First-principles data

With DFT (r2SCAN), we obtain for Te4O11F2 (space group #15) a ΔHf of -1.09 eV per atom.
Calculations on FeCaN (space group #131) with DFT (r2SCAN) yield a ΔHf of -0.71 eV per atom.
With DFT (r2SCAN), we obtain for ScBeAlC2 (space group P3m1) a magnetization M of 0.00 μ_B/atom.
With DFT (PBE), we obtain for RbMgP (space group P63/mmc) a calculated bandgap of 0.84 eV.